{"compound": "ScTiCu₄Al₂", "space_group": "Fddd", "system": "neutral Sc-on-Al antisite defect, 32 atoms per supercell, pure elements as reference", "method": "PBEsol", "formation energy E_f [eV]": 1.51}